DFT results

LDA run on silicon-doped tetragonal HfO₂ (P42/nmc) with 6.25% of cation sites taken by Si and 3.12% of O sites empty without charge compensation, stress-free, one quasi-random Hf30Si2O62 cell (remark: not checked against measurements) finished: pseudocubic short-axis length = 4.972 Å, intermediate pseudocubic lattice parameter = 4.990 Å, largest of the three pseudocubic cell lengths = 5.110 Å
LDA run on polar orthorhombic (Pca21) ZrO2 with Gd on 6.25% of the cation sites and compensating vacancies on 1.56% of the O sites, clamped to the polar phase's (111) plane at +2% biaxial strain, in its own lowest orientation, one quasi-random Zr30Gd2O63 cell (remark: not checked against measurements) finished: pseudocubic short-axis length = 5.084 Å, intermediate pseudocubic lattice parameter = 5.109 Å, largest of the three pseudocubic cell lengths = 5.247 Å